First-principles data

r2SCAN+rVV10 gives the (021) surface of MgBr2·6H2O [C2/m] (remark: perhaps lowered by a distortion) an E_surf of 0.23 J m-2.

r²SCAN gives Sr2Na2N (01-14) [P-3m1] an E_surf of 0.34 J m-2.

r2SCAN+U gives Rb5Cu5O12 (001) [C2/m] an E_surf of 0.22 J m-2.

r²SCAN predicts that cubic SrGeO3 (210) has an E_surf of 1.11 J m-2.

r²SCAN gives the (010) surface of Y4GaSe3 [Cmcm] an E_surf of 0.52 J m-2.

r2SCAN+rVV10 gives Zn2CuLuTe4 (0001) [R3m] (remark: may be polar) an E_surf of 0.58 J m-2.

r²SCAN predicts that the (102) surface of SrLa3Mn4Sn4 [Pm] has an E_surf of 0.92 J m-2.

r²SCAN gives the (211) surface of Hf3P4 [I-43d] an E_surf of 1.07 J m-2.

r2SCAN+rVV10 predicts that ordered In0.8Ga0.2N (310) [Cmc2_1] has an E_surf of 1.77 J m-2.

r²SCAN predicts that ZnCuS2 (102) [I-42d] has an E_surf of 0.53 J m-2.

GGA-PBEsol gives Tc2MoSi (110) [P4/mmm] an E_surf of 2.51 J m-2.

r²SCAN gives Ag5Ti2B2 (0001) [P-3m1] an E_surf of 0.87 J m-2.